According to AM05, a neutral Ge monovacancy (V_Ge) in LaNiAl4Ge2 in R-3m (pure-element reservoirs, 32-atom supercell) (remark: doubtful: it includes the strain energy of another functional's geometry) has a formation energy of 2.15 eV.

According to r²SCAN+rVV10, the (100) surface of Pb2CdS3 in Imm2 (8.4 Å thick film) has an electron affinity of 3.46 eV.

At the PBEsol level, the (100) surface of BaAgSn in P4/nmm (7.3 Å thick film) shows a surface energy of 0.66 J/m2.

According to r2SCAN, a neutral Zr monovacancy (V_Zr) in Hf3ZrC4 in P4/mmm (periodic cell with 32 atoms) has a density of states within about 0.4 eV of the Fermi level of 0.229 states/eV per atom.